crystal	space group	case	functional	remark	result
second intermediate in the aqueous cleavage of the Ge-O bond of Ge(OH)F2-OSiH3 (a cluster model of SiGe's oxide) by F⁻	-	3 further explicit waters, etchant at 1 mol/L, associative path; at this point: adduct	ωB97M-V/SMD//B3LYP-D4	-	Ge-O Wiberg bond order (bond to the leaving group) 0.70; intrinsic atomic orbital charge on the central Ge 1.81 e; intrinsic atomic orbital charge on the leaving O -0.99 e
amorphous InGaZnO4 surface with 6.9 OH groups per nm²	-	band of the antisymmetric C-H stretch of CH3 bonded to Ga (4 modes per cell) at the reacting site before the step O-GaMe2* + H2O → O-GaMe(OH)* + CH4 (earlier: GaMe3 binds at O-H and loses Me as CH4), 1.2 nm² supercell	rev-vdW-DF2	such values missed their lab check in r2SCAN+rVV10; one small patch, and a learned potential made the glass	harmonic wavenumber (intensity-weighted mean) 3021 cm-1
reaction in which OH⁻ cleaves the Hf–N bond of Hf(OH)3-NHHf(OH)3, a model fragment of an oxidised hafnium nitride surface, in an aqueous medium	-	extra explicit H2O: 3, etchant: 1 mol/L, reaction type: hydrolysis	ωB97M-V/C-PCM//B3LYP-D4	this method missed its lab check; the metal has fewer neighbors than in many solids, so may react far more easily than its film; the metal may hold too few waters; ωB97M-V's barriers on metals are below measured ones; forms with a further bridge, which can be much lower, were left out	Gibbs energy barrier at 25 °C (largest rise from the reactants or any minimum reached first) 66.5 kJ/mol; log10 of the Eyring rate per bond in s⁻¹ (25 °C, 1 mol/L of etchant) 1.1
ordered Ga0.25Al0.75P	P-43m	N at an interstitial site, ordered phase of the alloy	r2SCAN with HSE06 band edges	a lower state may be missing	lowest stable charge -1 e